Calculated properties

According to r²SCAN + spin-orbit coupling, electrons in Ga2P3O9F3 (space group P63/m) has a maximum S²σ/τ at 300 K of 3.1 ×10¹⁰ W/(m K² s), a maximum S²σ/τ at 600 K of 8.4 ×10¹⁰ W/(m K² s) and a maximum S²σ/τ at 900 K of 15 ×10¹⁰ W/(m K² s).